Compound	Case	Theory	Remark	eQV_zz/h at the ⁷⁵As nucleus [MHz]
gallium monoarsenide	Ga vacancy defect complexed with an interstitial H atom, charge 0, spin 1, about Cs symmetry, nucleus: As with 3 Ga at 2.44 to 2.47 Å, 3.68 Å from the atom with the most spin	PBEsol on HSE06 geometries	the ground state is unsure; not a gapped ground state in this method; rough, as it's sensitive to the k-mesh	25.1